Crystal & Space group & Case & experimental value & Method & Remark & Result \\
\hline
Si$_2$CGe & R3m, #160 & - & - & r²SCAN & doubtful: it includes the strain energy of another functional's geometry & E$_f$ 0.4 eV atom⁻¹ \\
rock-salt PbSe & - & S-on-Se substitution, 1 in 16 & - & GGA-PBEsol & - & unit-cell parameter a 6.092 Å; mean distance between the dopant and its 6 nearest neighbours 2.997 Å; ΔV$_{atom}$/V$_{atom}$ -0.595 % \\
W4S3Se4Te & P3m1 & - & - & PBE0 & - & calculated widest band gap in the vicinity of the Fermi level 1.640 eV; calculated HOMO-LUMO energy gap ΔE$_{HL}$ 1.640 eV \\
ferroelectric orthorhombic ZrO$_2$ & - & - & ZrO2 (phase not stated): formation enthalpy -1090 kJ/mol (298 K) & r2SCAN+rVV10 & - & E$_f$ -3.8 eV atom⁻¹ \\
SnPbSi$_4$Ge$_6$ & C2, #5 & - & - & GFN1-xTB (tight binding) & - & bulk modulus B$_0$ 69 GPa \\
Ga$_3$PAs$_2$ & Imm2, #44 & (100) facet, 7.9 Å film & - & GGA-PBE & - & ionization potential (IP) 5.0 eV \\
ordered WAl$_{0.5}$Ga$_{0.5}$B & C2, #5 & Ge-on-Al substitution, 1 in 5 & - & r²SCAN & - & electronic DOS in a window of about ±0.4 eV centered on the Fermi energy 0.204 states/eV per atom \\
ordered Ge$_{0.5}$SiSn$_{0.5}$C & P3m1, #156 & - & - & PET-OMat-S (machine-learned potential) & - & elastic constant C$_{44}$ 51.99 GPa \\